DFT results

Task: estimate the r²SCAN molecular dynamics result for the recoil ejection of Ga from the surface of GaAs(100)-(2×2), ending in As-S pairs (Ga launched straight out along the surface normal, E_recoil = 9.38 eV, 3×Ga-As + 1×Ga-S bonds, 1.50 Å under the highest atom, A = 1.28 nm², T = 0 K, one run).
Answer: upward displacement of the Ga atom at 94.31 fs 3.57 Å, upward displacement of the Ga atom at 111.55 fs 4.08 Å, upward displacement of the Ga atom at 130.16 fs 4.58 Å, upward displacement of the Ga atom at 150.33 fs 5.07 Å, upward displacement of the Ga atom at 172.22 fs 5.55 Å and upward displacement of the Ga atom at 195.6 fs 6.01 Å